At the r2SCAN meta-GGA level, orthorhombic Hf13Mo3N16 (Cmmm, orthorhombic) shows a calculated band gap of 0.00 eV. According to DFT (PBEsol), a dilute O dopant in rhombohedral YHfN2 (R-3m, rhombohedral) has a heat of solution of O on N's site of -5.56 eV, a heat of solution of O on N's site at saturation of 0.53 eV and a change of volume by one atom of O on N's site of -0.2 Å³. According to r2SCAN meta-GGA, a (103) slab of tetragonal iron palladium (P4/mmm, tetragonal) has a work function of 4.72 eV. At the r2SCAN meta-GGA level, tetragonal TiSn2O4 (P42/mbc, tetragonal) shows a net moment of 0.00 μB/atom. According to r2SCAN meta-GGA, Rb2Hf9N12 (P31m) has an energy of formation of -1.69 eV/atom. According to r2SCAN+rVV10, InS (I4/mcm) has a density of 4.90 g/cm³, an energy above competing phases of 131 meV/atom and a cohesive energy of 3.42 eV/atom. When InS (Pnnm) is measured, the density is 5.18 g/cm³. According to DFT (PBEsol), a (11-22) slab of hexagonal Y5Ge3C (P63/mcm, hexagonal) has a surface energy of 1.20 J/m2. According to r2SCAN meta-GGA, a (11-20) slab of rhombohedral Ti2MnCo3 (R-3m, rhombohedral) has a surface energy of 2.48 J/m2.